First-principles data

crystal & symmetry & system & method & remark & workfunction [eV] \\
\hline
Nb2Cr2CN & P2_1/m, no. 11 & (010) surface, 9.1 Å film & r²SCAN+rVV10 & doubtful: a missing or small moment may come from starting with too little spin, or none & 4.03 \\
MgAl2 & Cmcm, no. 63 & (100) surface, 6.2 Å film & LDA & - & 3.95 \\